First-principles data

1. loss of one H atom from adsorbed HCHO to the surface, forming HCO* and H*, on Al-terminated Al3Ti(110): RPBE//rev-vdW-DF2 forward barrier Ea,fwd, referenced to the adsorbed reactant 0.90 eV, ETS − E(gas-phase reactant) 0.08 eV
2. dissociation of adsorbed Mo(NH3)Cl3 into adsorbed Mo(NH2)Cl3 and H on Mo/N-terminated β-Mo2N(001): optB88-vdW//rev-vdW-DF2 (remark: the same calculation in rev-vdW-DF2 missed its lab check) forward barrier Ea,fwd, referenced to the adsorbed reactant 0.94 eV
3. bond scission of adsorbed BH2 that gives BH* and H* on iridium (211): rev-vdW-DF2 (remark: this method missed its lab check) forward barrier Ea,fwd, referenced to the adsorbed reactant 0.04 eV
4. loss of one F atom from adsorbed RuF4 to the surface, forming RuF3* and F*, on Al-terminated RuAl(100): RPBE//rev-vdW-DF2 (remark: further bonds break past the saddle) forward barrier Ea,fwd, referenced to the adsorbed reactant 0.47 eV
5. HCOOH(ad) → HCOO(ad) + H(ad) on Cp/Mo(110) (Cp precoverage 2.3 × 10¹⁴ cm⁻²), 1.75 nm² cell: r²SCAN+rVV10//rev-vdW-DF2 (remark: the same calculation in rev-vdW-DF2 missed its lab check on clean surfaces' barriers) forward barrier Ea,fwd, referenced to the adsorbed reactant 0.45 eV, transition-state energy relative to the separately adsorbed products 1.88 eV
6. elementary step SiI3N(CH3)2* + * → N(CH3)2* + SiI3* on tetragonal WSi2(112) with Si termination: r²SCAN+rVV10//rev-vdW-DF2 (remark: the same calculation in rev-vdW-DF2 missed its lab check; only an estimate, as no saddle converged; further bonds break past the saddle) forward barrier Ea,fwd, referenced to the adsorbed reactant 0.36 eV, ETS − E(gas-phase reactant) -0.89 eV
7. the reaction CCCHCC* → CHCC* + C2* on Al-terminated θ-CuAl2(001): RPBE//rev-vdW-DF2 forward barrier Ea,fwd, referenced to the adsorbed reactant 1.02 eV
8. the reaction CH3CH2CH2C* → CH3CH2CHC* + H* on Si-terminated Mo3Si(110): rev-vdW-DF2 (remark: this method missed its lab check) forward barrier Ea,fwd, referenced to the adsorbed reactant 0.46 eV
9. elementary step Ti(HCl)(NH2)* → Ti(NH2)* + HCl* on TiN(100) with mixed N/Ti termination: optB88-vdW//rev-vdW-DF2 (remark: the same calculation in rev-vdW-DF2 missed its lab check; freeing the products takes more than this barrier; a reactant or product has no intact minimum) forward barrier Ea,fwd, referenced to the adsorbed reactant 0.43 eV
10. Hf(NH2)Cl3*-to-Hf(HCl)(NH)Cl2* step over the Hf/N-terminated HfN(100) facet: rev-vdW-DF2 (remark: this method missed its lab check; the program warned about an electronic state) forward barrier Ea,fwd, referenced to the adsorbed reactant 3.02 eV
11. reaction CHNH2* → CNH2* + H* on Si-terminated ZrSi2(021) (axes c < a < b): rev-vdW-DF2 (remark: this method missed its lab check) forward barrier Ea,fwd, referenced to the adsorbed reactant 0.96 eV
12. bond scission of adsorbed CHCHO that gives C2H2* and O* on ruthenium (0001): RPBE//rev-vdW-DF2 forward barrier Ea,fwd, referenced to the adsorbed reactant 1.19 eV
13. the reaction SiH2Cl2* → SiH2Cl* + Cl* on Ni-terminated δ-Ni2Si(100) (axes b < a < c): r²SCAN+rVV10//rev-vdW-DF2 (remark: the same calculation in rev-vdW-DF2 missed its lab check; it probably has a faster way to split) forward barrier Ea,fwd, referenced to the adsorbed reactant 0.66 eV, ETS − E(gas-phase reactant) -1.49 eV
14. *AlClI3 → *AlClI2 + *I on the Al/Ni-terminated NiAl(110) facet: RPBE//rev-vdW-DF2 (remark: an adsorbate has partly split; the saddle has no imaginary mode on a rigid slab; the top lies below the separated reactants or products) forward barrier Ea,fwd, referenced to the adsorbed reactant -0.01 eV
15. elementary step SiH2OH* + * → SiH2* + OH* on tetragonal MoSi2(112) with Si termination: optB88-vdW//rev-vdW-DF2 (remark: the same calculation in rev-vdW-DF2 missed its lab check) forward barrier Ea,fwd, referenced to the adsorbed reactant 0.10 eV
16. surface reaction Al(CH3CH(CH2)CH3)Cl2(ads) → AlCl2(ads) + CH3CH(CH2)CH3(ads) on RhAl(110), Al/Rh-terminated: optB88-vdW//rev-vdW-DF2 (remark: the same calculation in rev-vdW-DF2 missed its lab check; an earlier saddle may be higher) forward barrier Ea,fwd, referenced to the adsorbed reactant 0.40 eV, ETS − E(gas-phase reactant) -1.69 eV